Simulation summary

* amorphous In-Ga-Zn oxide (In:Ga:Zn = 1:3:6), O atom (bonded to 1 In, 1 Ga and 2 Zn; 3.89 Å from the defect) at an O vacancy with one H 3.6 Å away (charge -1; as H on metal; the missing O was bonded to 4 Zn; the metals nearest to the vacant site are Zn at 1.6 Å, In at 1.6 Å, Zn at 1.9 Å, Zn at 3.3 Å and Zn at 3.5 Å): r²SCAN (remark: not checked against measurements; a learned potential made the glass; metals trap two of the electrons, and in HSE06 such forms are almost never as stable as charge +1; without the cell's charged background, about 0.2 eV higher per unit of positive charge; with the core hole its sign may differ) initial-state O 1s binding-energy shift (relative to its element's mean in the defect-free film) 0.11 eV, initial-state O 1s binding-energy shift (relative to the same atom without the defect) -0.19 eV
* amorphous In-Ga-Zn oxide (In:Ga:Zn = 1:1:2), O atom (neighbours Ga at 1.85 Å (which has 4 O), Ga at 1.92 Å (4 O), In at 2.10 Å (6 O); 2.37 Å from the defect) at interstitial H (charge -1; as H on metal; nearest metals Ga at 1.7 Å, Zn at 1.8 Å, Zn at 2.3 Å, Ga at 2.4 Å and Ga at 3.5 Å): r²SCAN (remark: not checked against measurements; a learned potential made the glass; usually not the lowest form at this charge; without the cell's charged background, about 0.2 eV higher per unit of positive charge; with the core hole its sign may differ) initial-state O 1s binding-energy shift (relative to its element's mean in the defect-free film) -0.36 eV, initial-state O 1s binding-energy shift (relative to the same atom without the defect) -0.59 eV
* amorphous In-Ga oxide (In:Ga = 1:5), O atom (of a hydroxyl; neighbours Ga at 2.00 Å (which has 5 O), In at 2.17 Å (6 O), In at 2.43 Å (5 O); H at 0.981 Å; 0.98 Å from the defect) at an O vacancy holding two H (charge +2; as one H on metal and a hydroxyl; the missing O was bonded to 3 Ga; nearest metals Ga at 1.9 Å, Ga at 2.2 Å, Ga at 2.3 Å, In at 3.5 Å and Ga at 3.7 Å): r²SCAN (remark: not checked against measurements; a learned potential made the glass; without the cell's charged background, about 0.2 eV higher per unit of positive charge; with the core hole its sign may differ) initial-state O 1s binding-energy shift (relative to its element's mean in the defect-free film) 0.95 eV, initial-state O 1s binding-energy shift (relative to the same atom without the defect) 1.87 eV
* amorphous 3:2:1 indium-gallium-zinc oxide, O atom (bonded to 2 In and 2 Ga; 2.52 Å from the defect) at an O vacancy (charge +2; the missing O was bonded to 2 In and 1 Ga; nearest metals Ga at 2.1 Å, In at 2.4 Å, In at 2.4 Å, In at 3.5 Å and Ga at 3.7 Å): r²SCAN (remark: not checked against measurements; a learned potential made the glass; without the cell's charged background, about 0.2 eV higher per unit of positive charge; with the core hole its sign may differ) initial-state O 1s binding-energy shift (relative to its element's mean in the defect-free film) 0.53 eV, initial-state O 1s binding-energy shift (relative to the same atom without the defect) 0.71 eV
* amorphous Ga2O3, O atom (bonded to 3 Ga; 2.96 Å from the defect) at interstitial H (charge -1; as H on metal; nearest metals Ga at 1.5 Å, Ga at 2.5 Å, Ga at 2.8 Å, Ga at 3.2 Å and Ga at 3.4 Å): r²SCAN (remark: not checked against measurements; a learned potential made the glass; usually not the lowest form at this charge; without the cell's charged background, about 0.2 eV higher per unit of positive charge; with the core hole its sign may differ) initial-state O 1s binding-energy shift (relative to its element's mean in the defect-free film) 0.45 eV, initial-state O 1s binding-energy shift (relative to the same atom without the defect) 0.04 eV
* amorphous Ga-Zn oxide (Ga:Zn = 2:1), O atom (bonded to 3 Ga; 3.20 Å from the defect) at interstitial H (charge +1; as a hydroxyl; nearest metals Ga at 2.3 Å, Ga at 2.5 Å, Ga at 2.5 Å, Ga at 2.7 Å and Zn at 2.8 Å): r²SCAN (remark: not checked against measurements; a learned potential made the glass; includes a lasting rearrangement of the glass; without the cell's charged background, about 0.2 eV higher per unit of positive charge; with the core hole its sign may differ) initial-state O 1s binding-energy shift (relative to its element's mean in the defect-free film) 0.44 eV, initial-state O 1s binding-energy shift (relative to the same atom without the defect) -0.07 eV
* non-crystalline Ga-Zn oxide of metal composition Ga:Zn = 1:2, O atom (bonded to 1 Ga and 2 Zn; 2.83 Å from the defect) at interstitial H (charge +1; as a hydroxyl; nearest metals Ga at 2.4 Å, Zn at 2.4 Å, Zn at 2.5 Å, Zn at 2.9 Å and Zn at 3.0 Å): r²SCAN (remark: not checked against measurements; a learned potential made the glass; includes a lasting rearrangement of the glass; without the cell's charged background, about 0.2 eV higher per unit of positive charge; with the core hole its sign may differ) initial-state O 1s binding-energy shift (relative to its element's mean in the defect-free film) 0.16 eV, initial-state O 1s binding-energy shift (relative to the same atom without the defect) 0.14 eV
* amorphous In-Ga-Zn oxide (In:Ga:Zn = 4:1:1), O atom (bonded to 3 In and 1 Zn; 3.33 Å from the defect) at an O vacancy holding two H (charge +2; as one H on metal and a hydroxyl; the missing O was bonded to 3 In; nearest metals In at 2.1 Å, In at 2.1 Å, In at 2.2 Å, In at 3.0 Å and In at 3.5 Å): r²SCAN (remark: not checked against measurements; a learned potential made the glass; the structure isn't a minimum in HSE06; without the cell's charged background, about 0.2 eV higher per unit of positive charge; with the core hole its sign may differ) initial-state O 1s binding-energy shift (relative to its element's mean in the defect-free film) 0.37 eV, initial-state O 1s binding-energy shift (relative to the same atom without the defect) 0.08 eV
* amorphous 1:4:1 indium-gallium-zinc oxide, O atom (bonded to 3 Ga; 2.69 Å from the defect) at an O vacancy (charge +2; the missing O was bonded to 1 In, 1 Ga and 1 Zn; nearest metals Ga at 2.4 Å, Zn at 2.6 Å, In at 2.6 Å, Ga at 2.8 Å and Ga at 2.9 Å): r²SCAN (remark: not checked against measurements; a learned potential made the glass; without the cell's charged background, about 0.2 eV higher per unit of positive charge; with the core hole its sign may differ) initial-state O 1s binding-energy shift (relative to its element's mean in the defect-free film) 1.03 eV, initial-state O 1s binding-energy shift (relative to the same atom without the defect) 0.49 eV
* non-crystalline In-Zn oxide of metal composition In:Zn = 1:2, O atom (neighbours Zn at 2.01 Å (which has 4 O), Zn at 2.01 Å (5 O), In at 2.14 Å (6 O), In at 2.22 Å (6 O); 3.49 Å from the defect) at an O vacancy holding one H (charge +1; as H on metal; the missing O was bonded to 2 In and 2 Zn; nearest metals Zn at 1.9 Å, In at 2.1 Å, In at 2.2 Å, Zn at 2.7 Å and Zn at 3.4 Å): r²SCAN (remark: not checked against measurements; a learned potential made the glass; includes a lasting rearrangement of the glass; without the cell's charged background, about 0.2 eV higher per unit of positive charge; with the core hole its sign may differ) initial-state O 1s binding-energy shift (relative to its element's mean in the defect-free film) -0.20 eV, initial-state O 1s binding-energy shift (relative to the same atom without the defect) -0.35 eV
* non-crystalline Ga-Zn oxide of metal composition Ga:Zn = 1:1, O atom (bonded to 1 Ga and 3 Zn; 3.84 Å from the defect) at interstitial H (charge +1; as a hydroxyl; nearest metals Ga at 2.3 Å, Zn at 2.4 Å, Zn at 2.5 Å, Ga at 2.7 Å and Ga at 2.8 Å): r²SCAN (remark: not checked against measurements; a learned potential made the glass; without the cell's charged background, about 0.2 eV higher per unit of positive charge; with the core hole its sign may differ) initial-state O 1s binding-energy shift (relative to its element's mean in the defect-free film) 0.53 eV, initial-state O 1s binding-energy shift (relative to the same atom without the defect) 0.07 eV
* non-crystalline Ga-Zn oxide of metal composition Ga:Zn = 5:1, O atom (bonded to 3 Ga; 3.18 Å from the defect) at interstitial H (charge -1; as a hydroxyl; nearest metals Ga at 2.4 Å, Ga at 2.5 Å, Ga at 2.8 Å, Ga at 3.0 Å and Ga at 3.2 Å): r²SCAN (remark: not checked against measurements; a learned potential made the glass; metals trap two of the electrons; includes a lasting rearrangement of the glass; without the cell's charged background, about 0.2 eV higher per unit of positive charge; with the core hole its sign may differ) initial-state O 1s binding-energy shift (relative to its element's mean in the defect-free film) -0.41 eV, initial-state O 1s binding-energy shift (relative to the same atom without the defect) -0.06 eV
* am-InGaZnO<sub>4</sub>, O atom (bonded to 3 In and 1 Ga; to 2 In and 1 Ga without the defect; 3.87 Å from the defect) at an O vacancy holding one H (charge -1; as H on metal; the missing O was bonded to 1 In, 1 Ga and 1 Zn; nearest metals Zn at 1.7 Å, In at 1.9 Å, Ga at 2.3 Å, Ga at 2.6 Å and Ga at 3.1 Å): r²SCAN (remark: not checked against measurements; a learned potential made the glass; it may ionize in a larger cell; metals trap two of the electrons, and in HSE06 such forms are almost never as stable as charge +1; without the cell's charged background, about 0.2 eV higher per unit of positive charge; with the core hole its sign may differ) initial-state O 1s binding-energy shift (relative to its element's mean in the defect-free film) 0.16 eV, initial-state O 1s binding-energy shift (relative to the same atom without the defect) -0.04 eV
* amorphous 2:3:1 indium-gallium-zinc oxide, O atom (bonded to 1 In, 1 Ga and 1 Zn; 3.20 Å from the defect) at an O vacancy (charge +2; the missing O was bonded to 2 Ga and 1 Zn; nearest metals Zn at 2.2 Å, In at 2.5 Å, Ga at 2.7 Å, Ga at 3.0 Å and Zn at 3.2 Å): r²SCAN (remark: not checked against measurements; a learned potential made the glass; without the cell's charged background, about 0.2 eV higher per unit of positive charge; with the core hole its sign may differ) initial-state O 1s binding-energy shift (relative to its element's mean in the defect-free film) 0.11 eV, initial-state O 1s binding-energy shift (relative to the same atom without the defect) 0.21 eV